Simulation summary

We ran r2SCAN+rVV10 on KHBr2 (I4/mcm) and found that its energy above the convex hull of competing phases is -25 meV/atom.
We ran DFT (r2SCAN) on Y3ScZn4 (Im-3m) and found that its energy above the convex hull of competing phases is 25 meV/atom and its D(E$_{F}$) is 0.98 per eV per atom.
We ran DFT (r2SCAN) on triclinic Cd$_{2}$B$_{5}$O$_{9}$At·H$_{2}$O (P1) and found that its energy above the convex hull of competing phases is 48 meV/atom.
We ran DFT (r2SCAN) on trigonal Ga$_{6}$S$_{7}$ (P$\bar{3}$m1) and found that its energy above the convex hull of competing phases is 29 meV/atom.